{"formula": "(101) surface of α-cristobalite SiO₂ with 4.9 Q³ silanols per nm²", "case": "reaction O-SiH(NMe2)2* + NH2 → O-SiH(NMe2)(NMeCH2)* + NH3 (hydrogen abstraction by a radical; following O-H* + SiH(NMe2)3 → O-SiH(NMe2)2* + HNMe2; the grafted Si is bonded to one O of the surface), in-plane supercell area of 1.63 nm²", "xc": "r2SCAN+rVV10", "pre-reaction HOMO level of the slab relative to E_vac [eV]": -5.45, "slab LUMO energy relative to vacuum before the reaction step [eV]": -1.02, "change in the slab's outward dipole per supercell on going from the initial surface to the saddle point [e Å]": -0.07}
{"formula": "Si(111), with one CH3 on each top Si atom", "case": "etch step (*Si)3Si(CH3) + HF(g) + H2O(g) → (*Si)2SiF(CH3) + *SiH + H2O(g) (HF breaking the Si-Si back bond, with H2O as the proton's relay), 1.15 nm² cell", "xc": "r2SCAN+rVV10", "remark": "its k-points omit Γ, so the gap may be too wide", "E_HOMO (slab, before reaction, vs. vacuum) [eV]": -4.09, "lowest unoccupied level of the slab relative to the vacuum level before reaction [eV]": -2.71, "highest occupied orbital energy ε_HOMO of the slab relative to E_vac (post-step, any volatile product removed) [eV]": -4.23}
{"formula": "surface-aminated monoclinic HfO₂(001) with 3.8 × 10¹⁴ bridging NH₂/cm² and 3.8 × 10¹⁴ bridging OH/cm², after adsorption of 3.8 × 10¹⁴ HCl/cm²", "case": "surface area of 1.05 nm² per cell", "xc": "r2SCAN+rVV10", "remark": "a rebuilt layer, which a real surface needn't reach; the starting surface has a lower form", "VBM position of the slab on the absolute vacuum scale [eV]": -5.86, "E_CBM − E_vac of the slab [eV]": -1.75}
{"formula": "NH₂/NH-terminated a-Si₃N₄ (4.3 NH₂ nm⁻², 4.3 NH nm⁻²)", "case": "etch step (*N)3Si(NH2) + HCl(g) → (*N)2SiCl(NH2) + *NH (HCl breaking the Si-N back bond), Si site, reactant r(Si-N) = 1.72, 1.75, 1.77, 1.77 Å, rupture of the 1.77 Å bond, A_cell = 1.16 nm²", "xc": "r2SCAN+rVV10", "remark": "its edge-sharing tetrahedra may be unusually reactive; one patch of a glass that a learned potential made; one site of one small amorphous model; the surface is metastable, as it has a lower form", "highest occupied orbital energy ε_HOMO of the slab relative to E_vac (post-step, any volatile product removed) [eV]": -4.80, "lowest unoccupied eigenvalue of the reacted slab, referenced to the vacuum level, with no gas-phase products present [eV]": -0.90, "shift in the out-of-plane dipole per cell relative to the pre-step surface (positive toward vacuum, after reaction and loss of any volatile product) [e Å]": -0.21}